Calculated properties

PBEsol+D3(BJ) gives a (0001)-oriented surface of Li3As (lithium arsenide) [P63/mmc, No. 194] (3.9 Å thick film) a CBM depth below vacuum of 1.24 eV. GGA-PBEsol predicts that a Ga dopant on a Pt site in Li2PtH6 (lithium hexahydridoplatinate(IV)) [Fm-3m, No. 225] (1 out of 8) has a substitution energy of 4.85 eV. GGA-PBEsol predicts that a (110)-oriented surface of Cr1 Pd3 Ti4 [P4/mmm, No. 123] (6.2 Å thick film) has a density of states within about 0.2 eV of the Fermi energy of 1.217 states/eV per atom, a spin polarisation near the Fermi level of -9.85 % and a maximum spin magnetic moment on a single atom of 1.440 μ_B. GGA-PBEsol gives a (101)-oriented surface of Co3 Ta1 Ti2 [P4/mmm, No. 123] (5.5 Å thick film) a surface energy σ of 2.71 J/m². r²SCAN gives a (100)-oriented surface of Ir4 Ni1 [I4/m, No. 87] (14.9 Å thick film) a surface energy σ of 3.37 J/m². mBEEF predicts that Au1 Ba1 Sc1 Te3 [P21/m, No. 11] has an electron effective mass of 0.48 m_e. r²SCAN predicts that a (100)-oriented surface of Rh2 Sn2 Sr1 [P4/nmm, No. 129] (6.8 Å thick film) has a computed E_g of 0.00 eV. MS-B86bl predicts that Cd1 Pd8 Te6 [P1, No. 1] (long dopant–dopant distance) has a density of states within about 0.4 eV of the Fermi energy of 0.484 states/eV per atom. DFT-LDA gives a (0001) film of Fe2Co3 (about 8 Å thick ({111} on the underlying cubic axes)) a work function φ of 4.66 eV. r2SCAN+rVV10 gives a (11-20)-oriented surface of La4 S1 Te3 [R-3m, No. 166] (8.7 Å thick film) a density of states within about 0.2 eV of the Fermi energy of 0.711 states/eV per atom. r²SCAN predicts that Al1 As2 In5 P4 [P1, No. 1] has an electron effective mass of 0.09 m_e. r²SCAN predicts that Rb2TeBr4I2 [I4/m] has an electron effective mass of 0.53 m_e. GGA-PBEsol gives In1 O4 Ru1 [P2/c, No. 13] (remark: not the ground state) a magnetization M of 0.31 Bohr magnetons per atom. N12 gives a neutral vacant Ru site (site 2 of 2) in Ir1 Mo3 Pt1 Ru1 [Amm2, No. 38] (supercell of 36 atoms) a density of states within about 0.4 eV of the Fermi energy of 0.916 states/eV per atom. rMS-RPBEl predicts that a (110)-oriented surface of Sr2Nb2O7 (strontium pyroniobate) [C2/m, No. 12] (11.2 Å thick film) has an ionization energy of 5.94 eV. HSE gives a (100)-oriented surface of I3 K2 Na1 [Immm, No. 71] (9.5 Å thick film) an ionization energy of 6.12 eV.